Pb on Hf's site in HfO2 in Pca21 was studied in DD-RSH-CAM (remark: spin-orbit coupling matters here, and is left out), where its transition level (0/2-) above Ev equals 3.87 eV and its transition level (0/2-) below Ec equals 3.24 eV. Within r2SCAN with HSE06 band edges, interstitial C in ZrO2 in Pca21 (remark: a lower state may be missing; the host's gap may be too narrow) is found to have a double acceptor level (-/2-) above Ev of 3.71 eV and a double acceptor level (-/2-) below Ec of 1.79 eV. Within HISS, substitutional sulfur (S(Si)) in diamond cubic Si in #227 (total spin moment of 0 μB in the +2 charge state and 1 μB in the +1 charge state) (remark: this method missed its lab check) is found to have a double donor level (2+/+) above Ev of 0.80 eV and a double donor level (2+/+) below Ec of 0.62 eV. Experimentally, Si (Fd-3m) has a defect level below the conduction band of 302 meV, or 0.302 eV (for S, substitutional double donor, first ionization level) and a defect level below the conduction band of 0.3 eV (single crystal, for S, deep double donor). A selenium atom occupying an arsenic lattice site (Se(As)) in zinc-blende InAs was studied in HSE06 + a hydrogenic model with r2SCAN's band mass (remark: spin-orbit coupling matters here, and is left out; this method missed its lab check), where its donor level (+/0) above Ev equals 0.43 eV and its donor level (+/0) below Ec equals 0.00 eV. Within HSEsol, W on In's site next to a vacancy of Ga in InGaZnO4 in P2/m (with its cations ordered, in its lowest form at each charge) (remark: not checked against measurements) is found to have a double donor level (2+/+) above Ev of 0.59 eV, a pressure coefficient of ε(+2/+1) − EV of -14 meV/GPa and a d[EC − ε(+2/+1)]/dP of 37 meV/GPa. Within dielectric-dependent range-separated hybrid r2SCAN, Zr on W's site beside a vacancy of Se in free-standing monolayer 2H-WSe2 (remark: such values missed their lab check) is found to have a double acceptor level (-/2-) above Ev of 1.84 eV, a double acceptor level (-/2-) below Ec of 0.74 eV and a vacuum-referenced (-1/-2) charge transition level of -3.93 eV. Within DD-RSH-CAM, a vanadium atom occupying a titanium lattice site in rutile TiO2 in #136 (remark: a charge may not be stable; less sure for a partly filled d or f shell; this method missed its lab check) is found to have a donor level (+/0) above Ev of 1.46 eV, a donor level (+/0) below Ec of 2.62 eV, an acceptor level (0/-) above Ev of 2.09 eV, an acceptor level (0/-) below Ec of 1.99 eV, a transition level (-/3-) above Ev of 3.01 eV and a transition level (-/3-) below Ec of 1.07 eV. A missing nitrogen atom next to a magnesium atom occupying a silicon lattice site (v(N)–Mg(Si)) in β-Si3N4 in #176 (nitrogen site having 3 silicon neighbours, mean distance 1.73 Å, excess of spin-up over spin-down worth 0 μB at charge +1 and 1 μB at charge 0) was studied in HISS (remark: one charge is never the lowest (negative U); this method missed its lab check), where its donor level (+/0) above Ev equals 2.23 eV and its donor level (+/0) below Ec equals 4.39 eV. A missing gallium atom next to antisite arsenic on the gallium sublattice (v(Ga)–As(Ga)) in zinc-blende GaAs (lowest-energy configuration for each charge state) was studied in DD-r2SCAN, where its double acceptor level (-/2-) above Ev equals 1.17 eV, its pressure coefficient of ε(-1/-2) − EV equals 29 meV/GPa and its d[EC − ε(-1/-2)]/dP equals 85 meV/GPa. Cobalt in an interstitial position (Co(i)) in 4H-SiC in #186 (total magnetic moment 2 μB for q = +1 and 1 μB for q = 0, metastable configuration at q = +1) was studied in DD-r2SCAN (remark: one charge is never the lowest (negative U)), where its donor level (+/0) above Ev equals 1.72 eV and its donor level (+/0) below Ec equals 1.78 eV. Within G0W0@r2SCAN + r2SCAN relaxation energies, Ga on Al's site in α-Al2O3 in R-3c (remark: the host's gap may be too narrow; not converged with the cell's size; not checked against measurements) is found to have a transition level (0/2-) above Ev of 8.52 eV. Hydrogen in an interstitial position next to a missing oxygen atom (H(i)–v(O)) in c-In2O3 (total spin moment of 0 μB in the +3 charge state and 1 μB in the +2 charge state) was studied in DD-r2SCAN (remark: one charge is never the lowest (negative U); the pair isn't bound at some charges), where its triple donor level (3+/2+) above Ev equals 2.79 eV and its triple donor level (3+/2+) below Ec equals 0.73 eV. Interstitial Al in 2H-MoS2 in P63/mmc was studied in HSE06 (remark: a lower state may be missing; this method missed its lab check), where its double donor level (2+/+) above Ev equals 0.44 eV and its double donor level (2+/+) below Ec equals 1.00 eV. silver adatom on free-standing single-layer 1T-SnS2 was studied in rev-vdW-DF2 (remark: a carrier spreads over the cell; such values missed their lab check), where its acceptor level (0/-) above Ev equals 1.73 eV, its acceptor level (0/-) below Ec equals -0.25 eV and its vacuum-referenced (0/-1) charge transition level equals -5.21 eV. Substitutional copper (Cu(C)) in diamond (C) (lowest-energy configuration for each charge state) was studied in r2SCAN, where its acceptor level (0/-) above Ev equals 2.28 eV, its pressure coefficient of ε(0/-1) − EV equals 2 meV/GPa and its d[EC − ε(0/-1)]/dP equals 3 meV/GPa. A fluorine atom occupying a selenium lattice site (F(Se)) in As1 Ge1 Se1 in #52 was studied in DD-RSH-CAM (remark: a charge may not be stable; this method missed its lab check), where its donor level (+/0) above Ev equals 1.30 eV, its donor level (+/0) below Ec equals 1.18 eV, its acceptor level (0/-) above Ev equals 1.44 eV and its acceptor level (0/-) below Ec equals 1.04 eV.